Q: What does SevenNet-l3i5 (machine-learned potential) give for LiLuNiSn (F$\bar{4}$3m, No. 216) (-2% (001) biaxial strain)?
A: The volume is 16.5 Å³ per atom.

Q: What does PET-OMAD-S+D3(BJ) (machine-learned potential) give for ordered Mg$_{0.4}$Hg$_{0.6}$Se$_{0.6}$Te$_{0.4}$ (R3m, No. 160) (+1.5% (0001) biaxial strain) (remark: without LO-TO splitting)?
A: The maximum zone-center phonon frequency (no LO-TO splitting) is 306 cm^-1.

Q: What does SevenNet-l3i5+D3(BJ) (machine-learned potential) give for BiTeF (P63mc)?
A: The C$_{44}$ is 3.47 GPa and the Hill-averaged Poisson ratio is 0.397.

Q: What does PBEsol give for BaRaPdO3 (C2/c)?
A: The formation energy from the elements is -1.97 eV atom⁻¹.

Q: What does PBEsol give for cubic double perovskite strontium aluminum tantalate (at 2.5 GPa)?
A: The min. optical phonon freq. at Γ (imag. as negative) is -52.62 cm^-1.

Q: What does HSE06 give for Ga$_4$NP$_2$As (I$\bar{4}$2m, No. 121) (shear strain of +1.8% between the [110] and [001] directions) (remark: without LO-TO splitting)?
A: The maximum zone-center phonon frequency (no LO-TO splitting) is 556 cm^-1.

Task: estimate the optB88-vdW result for ordered HgTe$_{0.5}$Se$_{0.5}$ (P$\bar{4}$m2, No. 115).
Answer: volume 32.1 Å³ per atom

Task: estimate the PBEsol result for Rb3AgBr2 (I4/mmm).
Answer: direction-averaged hole mass m$_h$ (harmonic mean) 0.821 m_0, polycrystalline shear modulus in the Voigt-Reuss-Hill approximation 5.54 GPa, Young's modulus E in the Hill approximation 14.32 GPa, C$_{11}$ 18.50 GPa and C$_{12}$ 12.62 GPa

Q: What does PBEsol give for YAgGe2S4 (P2/m)?
A: The θ$_D$ from elastic constants is 326.2 K.

Task: estimate the HSE06 result for ScInN2 (R-3m) (-1.5% biaxial strain in the (0001) plane).
Answer: calculated direct band gap 2.625 eV

Q: What does PBEsol give for MgBi4O8 (P-1) (+1% biaxial strain in the (001) plane)?
A: The strain energy E$_s$ is 1.529 meV/atom and the average in-plane stress (tensile positive) is 1.588 GPa.

Q: What does r2SCAN give for YLu$_3$Sb$_2$S$_2$ (Cm, No. 8)?
A: The formation energy from the elements is -1.66 eV atom⁻¹.

Q: What does PBEsol give for Y$_6$CoO$_{12}$ (R$\bar{3}$, No. 148)?
A: The min. optical phonon freq. at Γ (imag. as negative) is 102.8 cm^-1.

Q: What does PET-OMat-S (machine-learned potential) give for EuOH (R$\bar{3}$m, No. 166) (-1.5% (0001) biaxial strain)?
A: The min. optical phonon freq. at Γ (imag. as negative) is 94.46 cm^-1.

Q: What does AM05+SOC give for HfSe (P6$_3$/mmc, No. 194) (with the lattice vectors of TiSe)?
A: The electronic DOS in a window of about ±0.2 eV centered on the Fermi energy is 0.300 states/eV per atom.

Task: estimate the r2SCAN result for IrAgCu$_3$ (Cm, No. 8).
Answer: a-axis lattice constant 4.644 Å, length of lattice vector b 2.682 Å, cell parameter along the c axis 10.81 Å, theoretical density 12.22 g cm⁻³, mean NN distance 2.583 Å and average distance between Ir and its 12 nearest neighbours 2.653 Å

Task: estimate the PET-OMAD-S (machine-learned potential) result for TaTiN$_2$ (P$\bar{6}$2m, No. 189).
Answer: C$_{44}$ 159.9 GPa, Hill-averaged Poisson ratio 0.230, longitudinal acoustic velocity (polycrystalline average) 7.060 km/s, aggregate shear-wave velocity V$_S$ 4.183 km/s and θ$_D$ from elastic constants 639.1 K

Task: estimate the LAK result for W$_2$Al$_3$ (P4/m, No. 83).
Answer: calculated VBM–CBM gap 0.00 eV

Q: What does MACE-MPA-0 (machine-learned potential) give for NbPdSi (P$\bar{6}$2m, No. 189) (remark: without LO-TO splitting)?
A: The maximum zone-center phonon frequency (no LO-TO splitting) is 337 cm^-1.

Q: What does r2SCAN give for defect zinc-blende Si$_3$P$_4$ (+1.5% (110) biaxial strain)?
A: The strain energy E$_s$ is 4.902 meV/atom and the average in-plane stress (tensile positive) is 2.788 GPa.

Task: estimate the MS0 result for Hf2Ge (I4/mcm) (+4.5% uniaxial strain along [100]) (remark: doubtful).
Answer: electronic DOS in a window of about ±0.2 eV centered on the Fermi energy 0.355 states/eV per atom

Task: estimate the PBEsol+D3(BJ) result for RbKCaH$_4$ (I4mm, No. 107).
Answer: volume 18.8 Å³ per atom

Task: estimate the r²SCAN+D3(BJ) result for ordered In$_{0.75}$Ga$_{0.25}$Se (R3m, No. 160) (+3% (0001) biaxial strain).
Answer: strain energy E$_s$ 13.42 meV/atom and average in-plane stress (tensile positive) 2.423 GPa

Task: estimate the LDA result for Hf$_3$TaCN$_3$ (Pm$\bar{3}$m, No. 221).
Answer: volume 11.1 Å³ per atom